{"compound": "YSc4GaN6", "space_group": "Cmmm", "system": "+1.6% biaxial strain parallel to (010)", "method": "r²SCAN", "a [Å]": 4.635, "b-axis lattice constant [Å]": 13.40, "length of lattice vector c [Å]": 4.631, "mass per unit volume [g/cm^3]": 4.879, "mean nearest-neighbor separation [Å]": 2.204, "shortest bond length from Ga to its first coordination sphere [Å]": 2.185}
{"compound": "LiBiO3", "space_group": "R-3c", "method": "PBEsol", "a [Å]": 5.404, "length of lattice vector c [Å]": 14.22, "mass per unit volume [g/cm^3]": 7.308, "mean nearest-neighbor separation [Å]": 1.952}
{"compound": "ordered W0.25Mo0.75N", "space_group": "P-3m1", "system": "+1.5% biaxial strain parallel to (0001)", "method": "PBE", "a [Å]": 2.898, "length of lattice vector c [Å]": 11.36, "mass per unit volume [g/cm^3]": 10.60, "mean nearest-neighbor separation [Å]": 2.179, "shortest bond length from W to its first coordination sphere [Å]": 2.224, "d_max from W to its first coordination shell [Å]": 2.224}
{"compound": "PdSeS", "space_group": "Pca21", "system": "-1.5% biaxial strain parallel to (001)", "method": "rVV10", "a [Å]": 7.476, "b-axis lattice constant [Å]": 5.765, "length of lattice vector c [Å]": 5.798, "mass per unit volume [g/cm^3]": 5.780, "mean nearest-neighbor separation [Å]": 2.311, "shortest bond length from Pd to its first coordination sphere [Å]": 2.371}